{"formula": "HfMnN2", "sg": "I41/amd", "xc": "r2SCAN", "elastic stiffness C11 [GPa]": 456, "elastic stiffness C12 [GPa]": 117, "elastic stiffness C13 [GPa]": 116, "elastic stiffness C33 [GPa]": 230, "elastic stiffness C44 [GPa]": 132, "elastic stiffness C66 [GPa]": 156}
{"formula": "Cs4P2Se9", "sg": "C2/c", "xc": "r²SCAN+rVV10", "elastic stiffness C11 [GPa]": 26.4, "elastic stiffness C12 [GPa]": 12.0, "elastic stiffness C13 [GPa]": 9.7, "elastic stiffness C22 [GPa]": 20.4, "elastic stiffness C23 [GPa]": 8.0, "elastic stiffness C33 [GPa]": 28.3}
{"formula": "Mo2Nb2Ta", "sg": "Cmcm", "xc": "r2SCAN", "elastic stiffness C11 [GPa]": 355, "elastic stiffness C12 [GPa]": 149, "elastic stiffness C13 [GPa]": 148, "elastic stiffness C22 [GPa]": 313, "elastic stiffness C23 [GPa]": 207, "elastic stiffness C33 [GPa]": 278}
{"formula": "Eu2BN2I", "sg": "P21/m", "xc": "r2SCAN", "elastic stiffness C46 [GPa]": -0.7}